Simulation summary

## Si₄O₅N₂/Si(001), Si dangling bond (backed by three Si, a model of the Pb1 centre) with N in place of the Si near the interface, 1.1 Å from interface 2 on the Si side
HISS results
remark: one site in one model; not checked against measurements
passivation reaction energy (negative if exothermic) exchanging atoms with N2 molecules and Si (Fermi level at mid-gap of Si): -1.56 eV

## initially bare β-Si3N4(10-10), after replacing 2.3 N per nm² by 3 Cl each, 1.32 nm² cell
HSE06//r2SCAN+rVV10 results
remark: a rebuilt layer, which a real surface needn't reach
E_v of the slab's upper half relative to E_vac: -6.74 eV
local LUMO energy in the slab's upper half (vacuum level as zero): -1.83 eV

## gas-phase reaction e + Mg(OAc)₂ → Mg(OAc) + OAc⁺ + 2e with rearrangement of the cation
B2GP-PLYP-D3(BJ)//ωB97X-D3(BJ) results
remark: not checked against measurements
thermochemical threshold at 0 K: 13.15 eV

## niobium nickel phosphide NbNiP₂ (space group Pnma), at the r2SCAN equilibrium geometry, lattice constants ordered b < a < c
PBEsol + Boltzmann transport with a constant mean free path results
remark: the same calculation in r2SCAN missed its lab check
apparent carrier conc. n_Hall at 295 K (from magnitude of avg. R_H): 1.53 ×10²² cm⁻³
Hall mobility μ_H at 295 K per nanometer of mean free path: 1.62 cm2/V·s